Simulation summary

MACE-MPA-0 (machine-learned potential) run on ordered Ga0.5Al0.5N(100) slab (Pmn2_1), thickness t = 9.4 Å finished: surface energy = 1.81 J/m2
PBEsol run on NaLiTa2O6 (R3) finished: shear modulus (Hill average) = 81.77 GPa, Young's modulus (Hill average) = 200.2 GPa, highest zone-centre vibration of the computed cell = 926.3 cm⁻¹, energy of mixing from LiTaO3 and NaTaO3 in the R3c structure = 18.6 meV/atom, Poisson's ratio (Hill average) = 0.224, longitudinal speed of sound in a polycrystal = 5.673 km/s